Calculated properties

(101) surface of α-cristobalite SiO2 with 4.9 Q³ silanols/nm², band of the antisymmetric C-H stretch of CH3 bonded to N (the higher in wavenumber of 2 such; 4 modes per cell) at the reacting site after the step O-SiMe3* + SiH(NMe2)3 → O-SiH(NMe2)2* + SiMe3(NMe2) (earlier: SiMe3(NMe2) binds at O-H and loses NMe2 as HNMe2), 1.6 nm² cell | r2SCAN+rVV10 (remark: such values missed their lab check in r2SCAN+rVV10; the product may have lower forms) | harmonic wavenumber of the lowest mode in the band 3087 cm-1 | harmonic vibrational frequency of the band's highest mode 3125 cm-1 | harmonic IR band position for out-of-plane polarization 3094 cm-1 | harmonic frequency ω as probed by a surface-parallel IR field 3104 cm-1
(0001) surface of β-Si3N4 bearing 6.0 NH2 and 6.0 NH per square nanometer, band of the bend of NH bonded to two Si (the lower in wavenumber of 2 such; 3 modes per cell) at the reacting site before the step N-H* + HfBr4 → N-HfBr3* + HBr, 1.5 nm² cell | r2SCAN+rVV10 (remark: such values missed their lab check in r2SCAN+rVV10) | harmonic wavenumber of the lowest mode in the band 771 cm-1 | harmonic vibrational frequency of the band's highest mode 785 cm-1